{"compound": "rhombohedral Au3KCs2As2", "space_group": "R-3m", "method": "r2SCAN+rVV10", "calculated energy band gap [eV]": 1.46}
{"compound": "trigonal PuMnTlBr6", "space_group": "P-31c", "method": "r2SCAN+U", "net spin moment [Bohr magnetons per atom]": 0.00}
{"compound": "CsKPbSe2", "space_group": "C2/m", "method": "r2SCAN+rVV10", "lead 6p occupation number per atom": 2.0, "selenium 4p occupation number per atom": 4.9, "VBM-referenced center of mass of the occupied Se 4p partial DOS [eV]": -1.21}
{"compound": "NiSc7I12", "space_group": "R-3", "method": "r2SCAN+rVV10", "density of states effective mass for electrons [m_e]": 2.5, "conduction-band effective DOS at room temperature [cm^-3]": 9.9e+19, "energy of the next same-spin conduction band above the lowest conduction band [eV]": 0.01, "effective mass of a hole (m*_h) [m_e]": 8.4, "hole DOS mass m_dh [m_e]": 4.2, "effective density of states in the valence band at room temperature [cm^-3]": 2.2e+20}
{"compound": "tetragonal AuCu6Ni", "space_group": "P4/mmm", "method": "DFT (r2SCAN)", "elastic stiffness C11 [GPa]": 217, "elastic stiffness C12 [GPa]": 146, "elastic stiffness C13 [GPa]": 150, "elastic stiffness C33 [GPa]": 207, "elastic stiffness C44 [GPa]": 88.9, "elastic stiffness C66 [GPa]": 91.0}
{"compound": "orthorhombic VO(AsO4) (vanadyl arsenate)", "space_group": "Pnma", "method": "DFT (r2SCAN)", "main component V_zz of the EFG tensor at V [×10²¹ V/m²]": 1.23, "asymmetry parameter of the electric field gradient at V": 0.27, "modulus of the vanadium nuclear quadrupole coupling e²Qq/h [MHz]": 1.55, "highest ν_NQR(V) [MHz]": 0.330, "main component V_zz of the EFG tensor at As [×10²¹ V/m²]": -2.95, "asymmetry parameter of the electric field gradient at As": 0.94}
{"compound": "tetragonal AlZn4Au3La2", "space_group": "P-4m2", "method": "DFT (r2SCAN)", "average QTAIM charge of La [e]": 1.63, "average QTAIM charge of Au [e]": -1.26, "average QTAIM charge of Zn [e]": -0.06, "average QTAIM charge of Al [e]": 0.77}
{"compound": "tetragonal InPtMg2La", "space_group": "I4mm", "method": "DFT (r2SCAN)", "ε_2^inter(0.5 eV)": 67, "ε_2^inter(0.75 eV)": 33, "ε_2^inter(1 eV)": 29, "ε_2^inter(1.25 eV)": 30, "ε_2^inter(1.5 eV)": 24, "ε_2^inter(2 eV)": 14}
{"compound": "Rh3Ir2Zn", "space_group": "P4/mmm", "method": "DFT (r2SCAN)", "rhodium 4d occupation number per atom": 8.3, "DOS-weighted average of E − E_F over occupied Rh 4d states [eV]": -3.07, "iridium 5d occupation number per atom": 7.8, "DOS-weighted average of E − E_F over occupied Ir 5d states [eV]": -3.77, "zinc 3d occupation number per atom": 10, "DOS-weighted average of E − E_F over occupied Zn 3d states [eV]": -7.24}
{"compound": "triclinic RuGe4P4", "space_group": "P1", "method": "DFT (r2SCAN)", "elastic stiffness C45 [GPa]": 11.3, "elastic stiffness C46 [GPa]": -13.4, "elastic stiffness C56 [GPa]": -1.3}
{"compound": "RbSr2IO6", "space_group": "R-3", "method": "DFT (r2SCAN)", "E above hull [meV/atom]": 32, "cohesion energy [eV per atom]": 4.13, "crystal density [g/cm3]": 4.86, "DFT+SOC formation energy [eV per atom]": -1.860}
{"compound": "orthorhombic SnTi3N", "space_group": "Cmcm", "method": "DFT (r2SCAN)", "total DOS at the Fermi energy calculated with SOC [per eV per atom]": 0.62}
{"compound": "tetragonal PdRh4La2As3", "space_group": "P-4m2", "method": "DFT (r2SCAN)", "ε_2^inter(3 eV)": 13, "ε_2^inter(5 eV)": 8.3}
{"compound": "tetragonal Ir2Rh4Sc2C", "space_group": "I4/mmm", "method": "DFT (r2SCAN)", "mean Bader basin volume V_Bader of Sc [Å³]": 9.4, "mean Bader basin volume V_Bader of Rh [Å³]": 15.9, "mean Bader basin volume V_Bader of Ir [Å³]": 18.2, "mean Bader basin volume V_Bader of C [Å³]": 6.8}
{"compound": "monoclinic PdFeKO4", "space_group": "P2/m", "method": "r2SCAN+U", "maximum local spin magnetic moment μ_spin within a sphere [μ_B]": 4.02}
{"compound": "hexagonal RhTiGe", "space_group": "P-62m", "method": "DFT (r2SCAN)", "volume per atom [Å3/atom]": 15.1}